Calculated properties

[hybrid DFT (HSE06)] monoclinic HfO2 in P21/c, Y on Hf's site next to interstitial Cu, in its lowest form at each charge (remark: the supercell may bias an open shell's anisotropy; not checked against measurements): change in formation energy per unit tensile biaxial strain in the (001) plane for charge state +1 with the Fermi level at the valence band maximum = -246 meV/%, strain coefficient of the formation energy for uniaxial stress along [100], tension positive, charge state q = +1, EF = VBM = -109 meV/%